## CaBeAsH [P3m1]
PBEsol+D3(BJ) results
calculated minimum direct energy gap: 1.838 eV

## Ni9Al2Si (nickel aluminum silicide) [P4/mmm], at 4.5 GPa
DFT-LDA results
electronic density of states near the Fermi level (within about 0.4 eV): 0.955 states/eV per atom

## Pt-Fe-Ni compound Pt10FeNi [P2/m]
r2SCAN meta-GGA results
remark: not the ground state
mean bond length between the Fe site and its 10 nearest neighbours: 2.676 Å

## WTi2Si2C5 [R3m], at 2.5 GPa
TM results
electronic density of states near the Fermi level (within about 0.2 eV): 0.327 states/eV per atom